DFT results

monoclinic SiB2O5 (#4) by DFT-PBE → calculated density 2.69 g/cm³, energy above the convex hull of competing phases 85 meV/atom, cohesive energy per atom 6.52 eV atom⁻¹
cryolite-type MnNa3F6 by r2SCAN+U+rVV10 → calculated density 3.25 g/cm³, energy above the convex hull of competing phases -5 meV/atom
tetragonal thallium hafnium bromide (Tl2HfBr6) (#128) by r2SCAN+rVV10 → calculated density 6.27 g/cm³, energy above the convex hull of competing phases -63 meV/atom, cohesive energy per atom 3.61 eV atom⁻¹
monoclinic lithium vanadium oxide (Li5V3O8) (#5) by r2SCAN+U → calculated density 3.82 g/cm³, energy above the convex hull of competing phases 35 meV/atom
NaMn2ScO6 (Pmc21) by DFT-r2SCAN → calculated density 4.73 g/cm³, cohesive energy per atom 5.32 eV atom⁻¹
CsAgO2 (Cmcm) by DFT-r2SCAN → calculated density 4.65 g/cm³, energy above the convex hull of competing phases -28 meV/atom
orthorhombic cerium gadolinium scandium oxide (CeGdSc2O6) (#26) by r2SCAN+U → calculated density 6.25 g/cm³, energy above the convex hull of competing phases 3 meV/atom
trigonal thorium platinum carbide (ThPtC6) (#164) by DFT-r2SCAN → calculated density 8.36 g/cm³, energy above the convex hull of competing phases 97 meV/atom, cohesive energy per atom 7.39 eV atom⁻¹, electronic density of states at the Fermi level N(E_F) 0.35 per eV per atom
hexagonal manganese nickel phosphide (MnNiP) (#189) by DFT-r2SCAN → calculated density 6.79 g/cm³, energy above the convex hull of competing phases -56 meV/atom, cohesive energy per atom 4.39 eV atom⁻¹, electronic density of states at the Fermi level N(E_F) 0.26 per eV per atom
tetragonal europium copper beryllium germanide (Eu2CuBe3Ge4) (#115) by DFT-PBE → calculated density 6.76 g/cm³, energy above the convex hull of competing phases 28 meV/atom, cohesive energy per atom 3.71 eV atom⁻¹, electronic density of states at the Fermi level N(E_F) 0.27 per eV per atom
orthorhombic barium strontium hafnium oxide (BaSrHf2O6) (#26) by DFT-r2SCAN → calculated density 7.95 g/cm³, energy above the convex hull of competing phases 11 meV/atom, cohesive energy per atom 7.00 eV atom⁻¹
cubic intermetallic Ba3Ir4Sn4 (#217) by DFT-r2SCAN → calculated density 9.80 g/cm³, energy above the convex hull of competing phases -20 meV/atom, cohesive energy per atom 4.88 eV atom⁻¹, electronic density of states at the Fermi level N(E_F) 0.64 per eV per atom
MoTc2Ga2Ge4 (I4mm) by DFT-PBEsol → calculated density 9.24 g/cm³, electronic density of states at the Fermi level N(E_F) 0.18 per eV per atom
orthorhombic intermetallic MgCoGa (#62) by DFT-r2SCAN → calculated density 5.52 g/cm³, cohesive energy per atom 3.16 eV atom⁻¹, electronic density of states at the Fermi level N(E_F) 0.524 per eV per atom
orthorhombic I (#62) by r2SCAN+rVV10 → calculated density 5.12 g/cm³, energy above the convex hull of competing phases -2 meV/atom, cohesive energy per atom 1.46 eV atom⁻¹; vs observed: I (Cmce): cohesive energy 1.11 eV per atom (0 K); I2 (orthorhombic, Cmce): density 4.93 g/cm³ (293 K)
monoclinic LiKSi2O5 (#9) by DFT-PBEsol → calculated density 2.50 g/cm³
rhombohedral iron fluoride (FeF4) (#148) by r2SCAN+U → calculated density 2.92 g/cm³, energy above the convex hull of competing phases 45 meV/atom
RbCoO2 (Pnma) by r2SCAN+U → calculated density 4.33 g/cm³, energy above the convex hull of competing phases 16 meV/atom; vs observed: RbCoO2 (orthorhombic, Pbca): density 4.46 g/cm³ (powder, directly measured, not X-ray density)
tetragonal thallium copper iron sulfide (TlCuFe2S4) (#91) by r2SCAN+rVV10 → calculated density 4.62 g/cm³, energy above the convex hull of competing phases 59 meV/atom, cohesive energy per atom 4.07 eV atom⁻¹
monoclinic cesium lanthanum iron oxide (CsLaFe2O5) (#14) by r2SCAN+U → calculated density 5.56 g/cm³
BeSiP2 (I-42d) by DFT-r2SCAN → calculated density 2.46 g/cm³, energy above the convex hull of competing phases -153 meV/atom, cohesive energy per atom 4.26 eV atom⁻¹
orthorhombic manganese cobalt boride (MnCo3B4) (#25) by DFT-r2SCAN → calculated density 7.26 g/cm³, cohesive energy per atom 5.55 eV atom⁻¹, electronic density of states at the Fermi level N(E_F) 0.557 per eV per atom
monoclinic cesium lead iron oxide (CsPb2FeO6) (#12) by r2SCAN+rVV10 → calculated density 5.99 g/cm³, energy above the convex hull of competing phases 101 meV/atom, cohesive energy per atom 4.16 eV atom⁻¹
tetragonal potassium manganese chromium oxide (K2MnCrO4) (#82) by r2SCAN+U → calculated density 3.26 g/cm³